When the (100) surface of U2Ni2Sn (P4/mbm) (13.3 Å film) is calculated with LDA, the DOS near EF (about ±0.2 eV) is 1.993 states/eV per atom, the spin polarization P close to the Fermi level is 37.70 % and the maximum atom-resolved spin moment is 1.047 Bohr magnetons.